First-principles data

r²SCAN gives a Va_O (q = 0) center in LaIrCoO₆ (space group #149) (27 atoms/cell) (remark: doubtful: the average over energy may be far from the value at the Fermi level itself, and can even change the other way) a density of states within about 0.4 eV of the Fermi energy of 0.364 states/eV per atom.